baddeleyite (O2Zr), Zr-site Nb next to an O vacancy, charge 0, spin 1/2, on the O site with 4 Zr at a mean 2.21 Å, about C1 symmetry, nucleus: Zr with 7 O at 2.05 to 2.28 Å, 3.41 Å from the atom with the most spin by PBEsol on HSE06 geometries (remark: not checked against measurements) => ⁹¹Zr quadrupole coupling constant C_Q -23.0 MHz